[DFT (r2SCAN)] Ti3Cu2Al [No. 123], neutral hydrogen interstitial, 24-site supercell: largest host-atom relaxation distance = 0.074 Å
[DFT (r2SCAN)] BaCuBi [No. 194], tin at the bismuth position, 1-in-8 replacement: substitution energy E_sub = 0.58 eV
[optPBE-vdW] Ta3Ge2 (1 0 0) surface [No. 127], 3.4 Å thin film (remark: doubtful: it includes the strain energy of another functional's geometry): surface energy per unit area = 2.23 J m-2
[PET-OMAD-S (machine-learned potential)] MgLu3Rh3ZnCu [Pm]: atomic volume = 17.7 Å^3/atom
[DFT (PBEsol)] AuAg2GeSe4 [No. 82], cadmium at the silver position (site 2 of 2), 1-in-8 replacement: substitution energy E_sub = -0.99 eV
[hybrid DFT (HSE06)] SrCa2Pd2 [P4/mbm], (100) surface, 7.9 Å film (remark: doubtful): near-Fermi-level density of states (DOS, window half-width ≈ 0.2 eV) = 0.330 states/eV per atom
[DFT (r2SCAN)] Hf3TiAs4 [No. 156]: near-Fermi-level density of states (DOS, window half-width ≈ 0.4 eV) = 0.366 states/eV per atom
[DFT (PBEsol)] YbMgGe (1 0 0) surface [No. 62], 7.2 Å thin film: surface energy per unit area = 1.06 J m-2
[DFT (PBEsol)] Y5Ru4Ga [P4/mmm]: compression modulus = 109 GPa
[DFT (r2SCAN)] TaTi4C5 [No. 87]: theoretical energy gap = 0.00 eV
[HISS] HgZn4SeTe4 (0 1 0) surface [No. 8], 8.6 Å thin film: theoretical energy gap = 2.65 eV
[DFT (PBEsol)] InAlPSb [No. 156]: near-Fermi-level density of states (DOS, window half-width ≈ 0.4 eV) = 0.130 states/eV per atom
[HSE03] Zr3Ti2N5 [I4/mmm], (001) surface, 11.1 Å film (remark: doubtful): work function φ = 1.96 eV
[DFT (PBEsol)] Ni2Cu5Al [No. 55], neutral antisite aluminum on the nickel sublattice, 32-site supercell: near-Fermi-level density of states (DOS, window half-width ≈ 0.4 eV) = 0.375 states/eV per atom
[DFT (r2SCAN)] Ni3GeS4 [No. 121], antimony at the nickel position (site 1 of 2), 1-in-12 replacement (remark: doubtful: it includes the strain energy of another functional's geometry): substitution energy E_sub = 2.31 eV
[PBEsol+DMFT] TiAl3N4 [I4/mmm]: largest persistent d-electron local moment in the paramagnet = 0.373 Bohr magnetons, largest instantaneous d-electron local moment = 1.450 Bohr magnetons
[hybrid DFT (HSE06)] NbWTe4 [No. 164], neutral tellurium monovacancy (site 4 of 4), 48-site supercell (remark: doubtful: the cells may differ in a second way, such as a distortion that only some of them made, so their differences needn't come from the stated change): near-Fermi-level density of states (DOS, window half-width ≈ 0.4 eV) = 0.237 states/eV per atom
[DFT (PBEsol)] Sc3GaN [No. 221], neutral antisite nitrogen on the gallium sublattice, 35-site supercell: near-Fermi-level density of states (DOS, window half-width ≈ 0.4 eV) = 0.559 states/eV per atom
[mTASK] Sc2Zr2O7 [C2/m], (110) surface, 5.3 Å film: valence band maximum below the vacuum level = 6.70 eV
[revTPSS] Pb6Te3SeBr4 [No. 1] (remark: doubtful: it includes the strain energy of another functional's geometry): excess enthalpy over a mechanical mixture of C2/m Pb3Te2Br2 and C2/m Pb3Se2Br2 = 3.344 meV atom⁻¹
[PBEsol+D3(BJ)] Ga6PAs5 (0 1 0) surface [No. 8], 11.9 Å thin film: theoretical energy gap = 0.89 eV
[hybrid DFT (HSE06)] K3ReH6 [No. 225], strontium at the potassium position (6-fold site), 1-in-12 replacement: total spin magnetic moment of the cell = 7 Bohr magnetons, maximum local spin moment = 0.711 Bohr magnetons
[r2SCAN+SOC] Ba2Mg4InGa3 [P-4m2], Cd substituting for Mg (site 2 of 3), 1 in 16: substitution energy E_sub = -0.12 eV
[PET-MAD-S 1.6+D3(BJ) (machine-learned potential)] InAl4P2Sb3 [No. 8]: formation energy = -0.34 eV/atom